Simulation summary

formula & space group & method & result \\
\hline
InZnIr & Pmmm, No. 47 & DFT (r2SCAN) & principal component of the electric field gradient at the iridium site -15.1 ×10²¹ V/m²; EFG asymmetry parameter η at the Ir site 0.03; magnitude of C$_{Q}$(Ir) 298 MHz; highest NQR transition frequency for Ir 149 MHz \\
ZnAuCu$_{6}$ & P$\bar{6}$m2, No. 187 & DFT (r2SCAN) & principal component of the electric field gradient at the gold site 4.24 ×10²¹ V/m²; EFG asymmetry parameter η at the Au site 0.00; magnitude of C$_{Q}$(Au) 56.1 MHz; highest NQR transition frequency for Au 28.1 MHz \\
AuPd$_{3}$Ca$_{6}$ & P2$_{1}$/m, No. 11 & DFT (r2SCAN) & principal component of the electric field gradient at the gold site -12.2 ×10²¹ V/m²; EFG asymmetry parameter η at the Au site 0.97; magnitude of C$_{Q}$(Au) 161 MHz; highest NQR transition frequency for Au 92.6 MHz \\
Ir$_{2}$MnHf$_{3}$ & Cmmm, No. 65 & DFT (r2SCAN) & principal component of the electric field gradient at the iridium site 8.89 ×10²¹ V/m²; EFG asymmetry parameter η at the Ir site 0.04 \\
Sn$_{7}$Au$_{2}$Ni$_{4}$ & C2/m, No. 12 & DFT (r2SCAN) & principal component of the electric field gradient at the gold site -22.0 ×10²¹ V/m²; EFG asymmetry parameter η at the Au site 0.92; magnitude of C$_{Q}$(Au) 291 MHz; highest NQR transition frequency for Au 164 MHz \\
Ba2RhAu & P21/m & DFT (r2SCAN) & principal component of the electric field gradient at the gold site 25.6 ×10²¹ V/m²; EFG asymmetry parameter η at the Au site 0.56; magnitude of C$_{Q}$(Au) 339 MHz; highest NQR transition frequency for Au 178 MHz \\
PtNi$_{2}$Hf$_{2}$ & P4/mbm, No. 127 & DFT (r2SCAN) & principal component of the electric field gradient at the platinum site 30.4 ×10²¹ V/m²; EFG asymmetry parameter η at the Pt site 0.00 \\
ZnPt$_{2}$NiSc$_{2}$ & Ibam, No. 72 & DFT (r2SCAN) & principal component of the electric field gradient at the platinum site -15.4 ×10²¹ V/m²; EFG asymmetry parameter η at the Pt site 0.21 \\
PdIrTi & Cmcm, No. 63 & DFT (r2SCAN) & principal component of the electric field gradient at the iridium site -16.5 ×10²¹ V/m²; EFG asymmetry parameter η at the Ir site 0.58 \\
TiLaAs & P4/nmm, No. 129 & DFT (r2SCAN) & principal component of the electric field gradient at the lanthanum site 1.03 ×10²¹ V/m²; EFG asymmetry parameter η at the La site 0.00; magnitude of C$_{Q}$(La) 5.13 MHz; highest NQR transition frequency for La 1.10 MHz; principal component of the electric field gradient at the titanium site 1.89 ×10²¹ V/m²; EFG asymmetry parameter η at the Ti site 0.00 \\
ReHgTl$_{2}$Cl$_{8}$ & P$\bar{1}$, No. 2 & r2SCAN+rVV10 & principal component of the electric field gradient at the mercury site -59.5 ×10²¹ V/m²; EFG asymmetry parameter η at the Hg site 0.25; magnitude of C$_{Q}$(Hg) 557 MHz; highest NQR transition frequency for Hg 281 MHz \\
Pt$_{6}$BaB$_{2}$ & P6/mmm, No. 191 & DFT (r2SCAN) & principal component of the electric field gradient at the platinum site 18.8 ×10²¹ V/m²; EFG asymmetry parameter η at the Pt site 0.37 \\
Ir$_{2}$Co$_{3}$ & R$\bar{3}$m, No. 166 & DFT (r2SCAN) & principal component of the electric field gradient at the iridium site 5.10 ×10²¹ V/m²; EFG asymmetry parameter η at the Ir site 0.00; magnitude of C$_{Q}$(Ir) 101 MHz; highest NQR transition frequency for Ir 50.3 MHz \\
BaAuPuTe3 & Cmcm & r2SCAN+rVV10 & principal component of the electric field gradient at the gold site -6.20 ×10²¹ V/m²; EFG asymmetry parameter η at the Au site 0.78 \\
AgAu2Al2 & P4/mbm & DFT (r2SCAN) & principal component of the electric field gradient at the gold site 5.21 ×10²¹ V/m²; EFG asymmetry parameter η at the Au site 0.31; magnitude of C$_{Q}$(Au) 68.8 MHz; highest NQR transition frequency for Au 35.0 MHz \\
LiSm2OsO6 & P21/c & DFT (r2SCAN) & principal component of the electric field gradient at the osmium site 3.68 ×10²¹ V/m²; EFG asymmetry parameter η at the Os site 0.71 \\